With transition-state theory on r2SCAN+rVV10 with PBEsol's prefactor, we obtain for a single Ag adatom at a B step (with a triangular microfacet) of Ti(0001) (remark: this method missed its lab check on barriers) a single-path hop rate of a step-attached adatom along the step foot at 25 °C of 2.7e+06 s⁻¹, a single-path hop rate of a step-attached adatom along the step foot at 100 °C of 3.7e+07 s⁻¹, a single-path hop rate of a step-attached adatom along the step foot at 250 °C of 7.3e+08 s⁻¹ and a single-path hop rate of a step-attached adatom along the step foot at 400 °C of 3.8e+09 s⁻¹.
With DFT (PBEsol), we obtain for a random distribution of Cu on the Rh sublattice of metallic rhodium (Fm-3m) (c = 5.8/100 per lattice site) a mass per unit volume of 12.5 g/cm³ and a relative volume difference from the pristine crystal with the same number of sites (uncertain by 0.5 percentage points or more) of -0.7 %.